Simulation summary

We ran HSE06 on V_In[0] (site 2 of 2) in yttrium scandium indium nitride Y3Sc3In2N8 (P2/m) (simulation box of 32 atoms) and found that its calculated widest gap near the Fermi level is 0.905 eV, its calculated gap between filled and empty levels is 0.000 eV, its net spin moment of the cell is 3 μB and its largest spin moment on one atom is 0.446 μB.

When Rh_Sc in B1 ScSe (1 of 16 replaced) is calculated with PBEsol (remark: doubtful), the substitution energy is 1.71 eV.

We ran HSE06 on Nb_Si[0] (site 1 of 3) in Ta2NbSi3C6 (P3m1) (simulation box of 36 atoms) and found that its density of states within about 0.4 eV of the Fermi level is 0.119 states/eV per atom.

When Li substituting for Ga in Mg6ZnGa (I4/mmm) (1 in 5) is calculated with r2SCAN, the density of states within about 0.4 eV of the Fermi level is 0.347 states/eV per atom.